{"formula": "Co", "sg": "P63/mmc", "case": "B trapped at a vacancy, ferromagnetic, B next to 12 Co", "xc": "RPBE", "d_min(B-Co) [angstrom]": 2.44, "distance from B to the nearest ideal Co lattice site (vacant) [angstrom]": 0.00}
{"formula": "Si(100)-(2×1) slab fully H-capped at the dimers, one H per dimer atom", "case": "etch step (*Si)SiH3 + H(g) → *Si• + SiH4(g) (H• breaking the last Si-Si back bond; once the site has reacted with 2 H2), lateral cell area of 1.18 nm²", "xc": "rev-vdW-DF2//r²SCAN+rVV10", "remark": "not checked against measurements", "energy of reaction between the separated reactants and the separated products [eV]": -1.49, "energy of reaction from the isolated reactants to the adsorbed products, without desorption [eV]": -1.75, "desorption energy of the volatile product [eV]": 0.26}
{"formula": "rhombohedral MoS₂", "case": "silicon interstitial", "xc": "r²SCAN+rVV10 with HSE06 band edges", "remark": "a further charge may be stable; a lower state may be missing", "max. stable charge state q [e]": 2, "lowest stable defect charge state [e]": 0.00}
{"formula": "amorphous indium gallium zinc oxide with an atomic ratio of In:Ga:Zn = 1:4:1", "case": "O atom (bonded to 3 Ga at 1.80 to 1.93 Å), defect-free, melt-quenched sample 2", "xc": "LAK on r²SCAN geometries", "remark": "such values missed their lab check; a learned potential made the glass", "C_Q(¹⁷O) [MHz]": 3.92}
{"formula": "free-standing (010) slab of monoclinic (P21/c) HfO₂ with 6 cation layers", "case": "peroxo groups on both surfaces from 2 additional O per 26 Å² on each", "xc": "PBEsol on r²SCAN+rVV10 geometries", "remark": "not checked against measurements", "γ_surf (mean of both faces, relative to the crystal and free O2 at 0 K) [J m⁻²]": 1.39, "total energy referenced to the bulk monoclinic (P21/c) crystal and isolated O₂ molecules at T = 0 K [meV per cation]": 380.5, "reaction energy per O added to the bare film as a peroxide from O₂ (negative if favourable) [eV]": -0.074, "absolute electrostatic potential energy difference between the vacuum regions on either side of the slab [eV]": 0.01}
{"formula": "hydroxylated m-ZrO₂(1̄11) with 4.5 bridging OH/nm²", "case": "Mo(CO)6 adsorbed, lateral cell area: 1.33 nm²", "xc": "transition-state theory on ωB97M-V//r²SCAN+rVV10", "remark": "not checked against measurements", "Arrhenius activation energy of molecular desorption at 250 °C [eV]": 0.64, "log10 k_des (k_des in s⁻¹) for desorption of the intact molecule at 150 °C": 9.3, "log10 k_des (k_des in s⁻¹) for desorption of the intact molecule at 250 °C": 10.8, "log10 k_des (k_des in s⁻¹) for desorption of the intact molecule at 350 °C": 11.8, "log10 k_des (k_des in s⁻¹) for desorption of the intact molecule at 450 °C": 12.5}
{"formula": "CH₂* ⟶ CH* + H* at the Al-terminated (110) facet of γ-phase TiAl", "xc": "r²SCAN+rVV10//rev-vdW-DF2", "remark": "not checked against measurements; the slab's lower magnetic state isn't used", "ΔE of reaction with adsorbates at infinite separation [eV]": -0.41}
{"formula": "amorphous indium gallium zinc oxide with an atomic ratio of In:Ga:Zn = 4:2:3", "case": "O atom (neighbours Ga at 1.81 Å (which has 4 O), Ga at 1.85 Å (4 O), Zn at 2.13 Å (4 O), In at 2.35 Å (6 O); 3.1 Å from the defect) at an O vacancy (charge +2; the missing O was bonded to 1 In, 1 Ga and 2 Zn; nearest metals Zn at 2.3 Å, Zn at 2.3 Å, Ga at 2.9 Å, Ga at 3.2 Å and In at 3.7 Å), 1 eV broadening applied, energy calibrant: measured ZnO peak", "xc": "LAK with a full core hole on r²SCAN geometries", "remark": "such values missed their lab check; a learned potential made the glass; includes a lasting rearrangement of the glass", "X-ray absorption onset E_onset at the O K edge (0.25 Mb criterion) [eV]": 532.82, "O K-edge XAS centroid (528–548 eV) [eV]": 538.75, "O K-edge XAS peak position (1st of 2 peaks) [eV]": 534.9, "O K-edge NEXAFS peak energy (2nd peak out of 2) [eV]": 541.5}
{"formula": "*SiCl₃CH₃ → *CH₃ + *SiCl₃ on the Si-terminated (112) facet of tetragonal-phase MoSi₂", "xc": "rev-vdW-DF2", "remark": "this method missed its lab check; a lower path, on which other bonds change too, may exist", "energy barrier for the surface reaction from the adsorbed initial state [eV]": 1.68, "ETS − E(gas-phase reactant) [eV]": 1.23}
{"formula": "aqueous cleavage of the Si-Si bond of Si(OH)-Si under the dimer of a nine-atom cage cut from Si(100) and capped with H (a cluster model of silicon) by HF", "case": "associative pathway, 3 additional explicit waters, etchant concentration 1 mol/L", "xc": "ωB97M-V/SMD//B3LYP-D4", "remark": "this method missed its lab check", "ΔG‡ at 25 °C (maximum rise in G from the reactants or any prior minimum) [kJ/mol]": 72.8, "base-10 logarithm of the per-bond Eyring rate in s⁻¹ at 25 °C and an etchant concentration of 1 mol L⁻¹": 0.0, "decimal logarithm of the second-order Eyring rate coefficient per bond in dm³ mol⁻¹ s⁻¹ at 25 °C and infinite dilution": 0.0}
{"formula": "gas-phase ion-pair dissociation e⁻ + CCl₂I₂ → CCl₂I⁺ + I⁻ + e⁻", "xc": "ωB97M-V//ωB97X-D3(BJ)", "remark": "not checked against measurements", "thermodynamic threshold energy at 0 K [eV]": 6.41}
{"formula": "tetragonal intermetallic Al₄Ca", "sg": "I4/mmm", "case": "no grain boundaries, completely diffuse surface scattering, orientation average", "xc": "r²SCAN + a Boltzmann size-effect model", "remark": "not checked against measurements; its bulk resistivity comes from a calculation that missed its lab check", "resistivity of a 5 nm wide square wire at 295 K [micro-ohm cm]": 76.5, "resistivity of a 10 nm wide square wire at 295 K [micro-ohm cm]": 52.0, "resistivity of a 20 nm wide square wire at 295 K [micro-ohm cm]": 39.6, "resistivity of a 50 nm wide square wire at 295 K [micro-ohm cm]": 32.4}
{"formula": "amorphous indium gallium zinc oxide with an atomic ratio of In:Ga:Zn = 3:1:1", "case": "O atom (bonded to 2 In and 1 Ga; 3.79 Å from the defect) at interstitial H (charge +1; as a hydroxyl; nearest metals In at 2.5 Å, In at 2.8 Å, In at 2.9 Å, In at 3.1 Å and In at 3.1 Å)", "xc": "DFT-r2SCAN", "remark": "such values missed their lab check; a learned potential made the glass", "C_Q(¹⁷O) [MHz]": 4.64, "quadrupolar asymmetry": 0.59}
{"formula": "non-crystalline In-Zn oxide of metal composition In:Zn = 2:1", "case": "In atom (bonded to 4 O at 2.05 to 2.12 Å), defect-free, melt-quenched sample 1", "xc": "LAK on r²SCAN geometries", "remark": "such values missed their lab check, which had only other elements; a learned potential made the glass", "¹¹⁵In C_Q [MHz]": 189}
{"formula": "α-cristobalite SiO₂(101) with 4.9 Q3 silanols per nm²", "case": "etch step (*O)3Si(OH) + HF(g) → (*O)3SiF + H2O(g) (HF replacing OH, with a neighbouring group of the surface as the proton's relay), lateral cell area of 1.63 nm²", "xc": "transition-state theory on ωB97M-V//r²SCAN+rVV10 with a CCSD(T) cluster correction", "remark": "r2SCAN+rVV10 missed its lab check on barriers", "log10 of the rate per vacant site in s⁻¹ for barrier crossing from the gas phase, 1 Torr and 25 °C": -21.5, "log10 of the rate per vacant site in s⁻¹ for barrier crossing from the gas phase, 1 Torr and 250 °C": -11.7, "log10 of the rate per vacant site in s⁻¹ for barrier crossing from the gas phase, 1 Torr and 600 °C": -6.5, "log10 of the first-order rate constant in s⁻¹ for reaction of the adsorbed reactant at 25 °C": -20.6, "log10 of the first-order rate constant in s⁻¹ for reaction of the adsorbed reactant at 250 °C": -6.8, "log10 of the first-order rate constant in s⁻¹ for reaction of the adsorbed reactant at 600 °C": 0.5}
{"formula": "EtCOOH adsorbed on β-Si3N4(0001) with 6.0 F and 6.0 NH per nm²", "case": "intact molecule, surface coverage 0.67 nm^-2", "xc": "rev-vdW-DF2//r²SCAN+rVV10", "remark": "not checked against measurements", "adsorption energy (negative if bound) [eV]": -0.65}